DFT results

When a 2D sheet of 3R-MoSSe (number of layers: 4) is calculated with PBE+D3(BJ) (remark: doubtful), the workfunction is 3.58 eV.
We ran DFT-PBEsol on the (0001) surface of ZnGaAl (R-3m) (20.6 Å film) and found that its workfunction is 4.25 eV.
When a 2D sheet of ZrSnSe4 (C2/m, no. 12) (number of layers: 4) is calculated with PBE+D3(BJ), the workfunction is 5.83 eV.
We ran DFT-PBE on ordered Mg0.5Cd0.5 (110) (Pmma, no. 51) (d_slab = 8.2 Å) and found that its workfunction is 3.81 eV.
When δ-AuSn (10-10) (P63/mmc, no. 194) (d_slab = 11.3 Å) is calculated with PBE+D3(BJ), the workfunction is 4.26 eV.
When CoCu (11-20) (P-6m2, no. 187) (d_slab = 7.4 Å) is calculated with DFT-PBE, the workfunction is 4.10 eV.
When the (010) surface of FeNiB2 (Pmn21) (15.3 Å film) is calculated with BLYP, the workfunction is 3.97 eV.
When the (010) surface of orthorhombic PtSi (Pnma) (7.3 Å film) is calculated with DFT-PBE, the workfunction is 4.87 eV. When PtSi (Pnma) is measured, the work function is 4.97 eV.
We ran RPBE on MoSi2-type Ti2Zn (110) (d_slab = 4.3 Å) and found that its workfunction is 3.12 eV.
When PtNiGe2 (100) (Pmn21, no. 31) (d_slab = 7.2 Å) is calculated with optB86b-vdW, the workfunction is 4.85 eV.
We ran DFT (LDA) on the (010) surface of HfWO4 (Cmmm) (10.4 Å film) and found that its workfunction is 3.46 eV.
When PtAu (11-20) (P-6m2, no. 187) (d_slab = 9.7 Å) is calculated with DFT (LDA), the workfunction is 5.29 eV.